First-principles data

mBEEF predicts that a neutral Ni-on-Ag antisite (site 1 of 2) in PtNi2Ag3O6 (C2/m) (36-atom cell, from the pure elements) (remark: doubtful: it includes the strain energy of another functional's geometry) has a formation energy of 0.15 eV.
WC gives the neutral point defect Sb_Ga (site 4 of 4) in Ga4In4As3Sb5 (P1, #1) (32-atom simulation cell, with respect to the elemental phases) (remark: doubtful: it includes the strain energy of another functional's geometry) a formation energy of 1.57 eV.